Simulation summary

Calculations on LuHAt2 in P6_3/mmc with PET-MAD-S 1.6+D3(BJ) (machine-learned potential) (remark: without LO-TO splitting) yield a highest optical phonon frequency at Γ of 892 cm^-1.

Calculations on Mg2In2O5 in R3m with r²SCAN yield a computed direct gap Eg,dir of 2.229 eV.

Calculations on KInRuH6 in P312 with mTASK yield an effective mass of electrons of 0.85 m_e.

With GGA-PBEsol, we obtain for TaMo5 in Cmmm (under 5 GPa pressure) (remark: without LO-TO splitting) a highest optical phonon frequency at Γ of 277 cm^-1.

Calculations on Ba2LaBiO6 in C2/m (-4.5% uniaxial strain along [010], other dimensions held) with HSE12 (remark: without LO-TO splitting) yield a highest optical phonon frequency at Γ of 728 cm^-1.

With r²SCAN, we obtain for Mg2InN in P6_3/mmc an average volume per atom of 17.0 Å³/atom.

With HSE06, we obtain for B2PAs in P-4m2 (-1.5% (100) biaxial strain) a computed E_gap of 1.59 eV.

Calculations on CuGa3P2Te2 in P-4m2 with MACE-MPA-0 (machine-learned potential) (remark: without LO-TO splitting) yield a highest optical phonon frequency at Γ of 331 cm^-1.